{"formula": "platinum monosulfide", "sg": "P42/mmc", "case": "under biaxial strain of -0.75% in the (001) plane", "xc": "r2SCAN", "frequency of the lowest Γ-point optical mode (negative values denote imaginary frequencies) [cm-1]": 108.2}